First-principles data

Task: estimate the r²SCAN result for a neutral Ir-on-Co antisite (site 1 of 3) in Mo2Ir3Co3 [Pm] (32-atom cell).
Answer: electronic density of states near the Fermi level (within about 0.4 eV) 0.584 states/eV per atom, spin polarisation of the electronic states near the Fermi level 8.94 %, cell spin magnetic moment 13.19 Bohr magnetons and largest local spin magnetic moment μ$_{spin}$ 1.478 Bohr magnetons

Task: estimate the r²SCAN result for neutral antisite Co on the Ge sublattice in MnCo$_2$Ge [P4/mmm, no. 123] (32-site supercell).
Answer: electronic density of states near the Fermi level (within about 0.4 eV) 0.438 states/eV per atom, spin polarisation of the electronic states near the Fermi level 33.08 %, cell spin magnetic moment 45 Bohr magnetons and largest local spin magnetic moment μ$_{spin}$ 3.275 Bohr magnetons

Q: What does HSE06 give for a neutral vacancy on the Ru sublattice (site 2 of 3) in TiRu$_3$P$_2$ [Pmc2$_1$, no. 26] (24-site supercell)?
A: The electronic density of states near the Fermi level (within about 0.4 eV) is 0.354 states/eV per atom.

Q: What does HISS give for Yb$_3$Co [Pnma, no. 62]?
A: The electronic density of states near the Fermi level (within about 0.4 eV) is 0.425 states/eV per atom.

Task: estimate the vdW-DF3-opt2 result for WCo [P6$_3$/mmc, no. 194].
Answer: electronic density of states near the Fermi level (within about 0.4 eV) 0.927 states/eV per atom

Q: What does r²SCAN+D3(BJ)-ATM give for a neutral vacancy on the As sublattice in La$_2$AsTe [R-3m, no. 166] (28-site supercell)?
A: The electronic density of states near the Fermi level (within about 0.4 eV) is 0.477 states/eV per atom.

Task: estimate the r²SCAN result for a neutral vacancy on the Sc sublattice (next to 2 Sb and 4 Te) in Sc$_5$SbTe$_4$ [I4/m, no. 87] (30-site supercell).
Answer: electronic density of states near the Fermi level (within about 0.4 eV) 0.620 states/eV per atom

Task: estimate the r²SCAN+rVV10 result for Cl substituting for S (site 3 of 6) in Ge3Bi2S6 [Cm] (1 in 18).
Answer: electronic density of states near the Fermi level (within about 0.4 eV) 0.187 states/eV per atom

Task: estimate the mBEEF result for a neutral vacancy on the Bi sublattice in AuNiBi$_2$ [P-3m1, no. 164] (36-site supercell) (remark: doubtful).
Answer: electronic density of states near the Fermi level (within about 0.4 eV) 0.498 states/eV per atom

Q: What does r²SCAN-L give for a neutral vacancy on the C sublattice (site 7 of 7) in Ta$_4$Nb$_2$TiC$_7$ [Cm, no. 8] (42-site supercell)?
A: The electronic density of states near the Fermi level (within about 0.4 eV) is 0.354 states/eV per atom.

Task: estimate the OFR2 result for ScIrRh$_6$ [Fm-3m, no. 225].
Answer: electronic density of states near the Fermi level (within about 0.4 eV) 0.914 states/eV per atom

Q: What does LDA give for neutral antisite Sc on the Ni sublattice (site 2 of 4) in Sc$_3$Ni$_8$Sn [Cm, no. 8] (36-site supercell)?
A: The electronic density of states near the Fermi level (within about 0.4 eV) is 0.820 states/eV per atom.

Task: estimate the PBEsol result for a neutral Ag vacancy in a sheet of Ag2MoBr6 (36-atom cell).
Answer: electronic density of states near the Fermi level (within about 0.4 eV) 0.510 states/eV per atom, spin polarisation of the electronic states near the Fermi level 72.19 %, cell spin magnetic moment 7 Bohr magnetons and largest local spin magnetic moment μ$_{spin}$ 1.808 Bohr magnetons

Q: What does r²SCAN give for Zr$_3$N$_2$S [P6$_3$/mmc, no. 194]?
A: The electronic density of states near the Fermi level (within about 0.4 eV) is 0.291 states/eV per atom.

Q: What does HISS give for a S dopant on a Se site (site 3 of 3) in ZrMoSe$_3$Te [P3m1, no. 156] (1 out of 12)?
A: The electronic density of states near the Fermi level (within about 0.4 eV) is 0.225 states/eV per atom.

Task: estimate the HSE06+D3(BJ) result for a Se dopant on a S site (site 2 of 3) in HfSnS$_3$Te [P3m1, no. 156] (1 out of 12) (remark: doubtful).
Answer: electronic density of states near the Fermi level (within about 0.4 eV) 0.165 states/eV per atom

Q: What does rev-vdW-DF2 give for an In dopant on a Ga site in Mg$_2$Ir$_5$GaB$_2$ [P4/mbm, no. 127] (1 out of 4) (remark: doubtful)?
A: The electronic density of states near the Fermi level (within about 0.4 eV) is 0.305 states/eV per atom.

Task: estimate the LDA result for a neutral vacancy on the W sublattice (site 4 of 4) in W$_5$Mo$_7$ [P2/m, no. 10] (24-site supercell).
Answer: electronic density of states near the Fermi level (within about 0.4 eV) 0.598 states/eV per atom

Task: estimate the LDA result for Fe substituting for Ta (next to 5 Se and 1 Te) in Ta2W2Se7Te [Pm] (1 in 4).
Answer: electronic density of states near the Fermi level (within about 0.4 eV) 0.367 states/eV per atom, spin polarisation of the electronic states near the Fermi level 19.55 % and largest local spin magnetic moment μ$_{spin}$ 1.274 Bohr magnetons

Q: What does rVV10 give for a Pb dopant on a Ta site in 2Ha-TaSe$_2$ (Pb doping level: 12.5%) (remark: doubtful: a reported test of magnetic order or of stability may not show what is said of it)?
A: The electronic density of states near the Fermi level (within about 0.4 eV) is 0.667 states/eV per atom.

Task: estimate the r²SCAN result for a neutral Sn vacancy (4-fold site) in Ca2Rh4Sn3Sb [P-4m2] (30-atom cell).
Answer: electronic density of states near the Fermi level (within about 0.4 eV) 0.502 states/eV per atom

Task: estimate the TM result for a Pd dopant on a Sb site in Cu$_3$SbSe$_4$ [I-42m, no. 121] (1 out of 4).
Answer: electronic density of states near the Fermi level (within about 0.4 eV) 0.439 states/eV per atom

Task: estimate the r²SCAN result for a neutral Pd vacancy (site 3 of 6) in Pd15CuIn4 [P4/mmm] (40-atom cell).
Answer: electronic density of states near the Fermi level (within about 0.4 eV) 0.738 states/eV per atom

Task: estimate the r²SCAN+SOC result for a neutral vacancy on the W sublattice (next to 4 S and 2 Te) in a sheet of NbW$_2$S$_5$Te (27-site supercell).
Answer: electronic density of states near the Fermi level (within about 0.4 eV) 0.400 states/eV per atom

Q: What does LDA give for a Te dopant on a Se site (site 2 of 2) in Ti$_3$S$_4$Se$_2$ [P3m1, no. 156] (1 out of 8)?
A: The electronic density of states near the Fermi level (within about 0.4 eV) is 0.310 states/eV per atom.

Q: What does SG4 give for a Zn dopant on an Au site (site 4 of 5) in Pt$_3$Au$_{12}$Ag [P4/mmm, no. 123] (1 out of 24)?
A: The electronic density of states near the Fermi level (within about 0.4 eV) is 0.348 states/eV per atom.

Q: What does HSE06 give for an As dopant on a N site (next to 4 Ta) in ZrTa$_2$N$_4$ [Cmcm, no. 63] (As doping level: 6.25%) (remark: doubtful: the cells may differ in a second way, such as a distortion that only some of them made, so their differences needn't come from the stated change)?
A: The electronic density of states near the Fermi level (within about 0.4 eV) is 0.123 states/eV per atom.

Q: What does PBEsol give for a neutral vacancy on the Mn sublattice in MnB$_2$ [P6/mmm, no. 191] (24-site supercell)?
A: The electronic density of states near the Fermi level (within about 0.4 eV) is 0.323 states/eV per atom, the spin polarisation of the electronic states near the Fermi level is 18.97 %, the cell spin magnetic moment is 3.668 Bohr magnetons and the largest local spin magnetic moment μ$_{spin}$ is 2.252 Bohr magnetons.

Q: What does r²SCAN+D3(BJ) give for an I dopant on a S site in HfSnS$_2$Te$_2$ [P-3m1, no. 164] (1 out of 8)?
A: The electronic density of states near the Fermi level (within about 0.4 eV) is 0.280 states/eV per atom.

Q: What does r²SCAN+SOC give for Pt$_4$AgZn$_5$ [P4/mmm, no. 123]?
A: The electronic density of states near the Fermi level (within about 0.4 eV) is 0.234 states/eV per atom.

Task: estimate the optB88-vdW result for Li substituting for Ni (site 3 of 5) in CoPd2Ni5 [R3m] (20% Li).
Answer: electronic density of states near the Fermi level (within about 0.4 eV) 1.334 states/eV per atom, spin polarisation of the electronic states near the Fermi level -55.62 %, cell spin magnetic moment 4.379 Bohr magnetons and largest local spin magnetic moment μ$_{spin}$ 1.680 Bohr magnetons

Task: estimate the PBEsol result for neutral antisite Zn on the Cu sublattice (next to 6 Cu, 5 La and 1 Zn) in La$_3$Cu$_8$Zn [P3m1, no. 156] (36-site supercell).
Answer: electronic density of states near the Fermi level (within about 0.4 eV) 0.570 states/eV per atom